ZnHgMg<sub>2</sub>Te<sub>4</sub> (No. 160) / PET-MAD-S 1.6 (machine-learned potential) / enthalpy of formation -0.73 eV atom⁻¹
Zn<sub>3</sub>SrO<sub>4</sub> (No. 221) / HSE06 hybrid DFT / enthalpy of formation -1.46 eV atom⁻¹
LaAgIn2 (R3m) / r2SCAN meta-GGA / enthalpy of formation -0.40 eV atom⁻¹
Tl<sub>2</sub>CuAgS<sub>4</sub> (No. 121) / HSE06 hybrid DFT / enthalpy of formation -0.26 eV atom⁻¹
MgCa<sub>5</sub>Ge<sub>2</sub>O<sub>2</sub> (No. 44) / DFT-LDA / enthalpy of formation -1.62 eV atom⁻¹
lithium zinc arsenide (No. 129) / HSE06 hybrid DFT / enthalpy of formation -0.55 eV atom⁻¹
Ga<sub>11</sub>Al (No. 8) / HSE06 hybrid DFT / enthalpy of formation 0.08 eV atom⁻¹
SrPt3P (P4mm) / HSE06 hybrid DFT / enthalpy of formation -0.96 eV atom⁻¹
Pb6Se3S2 (C2/m) / MS-B86bl / enthalpy of formation -0.31 eV atom⁻¹
Cu<sub>4</sub>ScMg (No. 216) / PET-OMat-S (machine-learned potential) / enthalpy of formation -0.23 eV atom⁻¹
CuNi<sub>4</sub>Y (No. 216) / SevenNet-0 (machine-learned potential) / enthalpy of formation -0.30 eV atom⁻¹
LuNiZn4 (P-6m2) / DFT-LDA / enthalpy of formation -0.35 eV atom⁻¹